First-principles data

Task: estimate the HSE06 ΔSCF on r2SCAN+rVV10 geometries result for a surface Hf atom (bonded to 5 O and F, and to Cl of the adsorbate; 3.4 Å below the adsorbate-free surface's top heavy atom) beside intact adsorbed SiCl4 on amorphous HfO2 with a surface fluorine density of 6.7 nm⁻² (coverage 0.84 per nm²) (remark: its lab check passed, but had no case like this; one small patch, and a learned potential made the glass; the surface is metastable, as it has a lower form; its calibration, in a metal, may not carry over; at best metastable, as a reacted form is lower; less sure for a transition metal in a compound).
Answer: binding energy E_b of the hafnium 4f7/2 level with respect to the vacuum level of the surface without adsorbates (calibrated to one measured line) 22.62 eV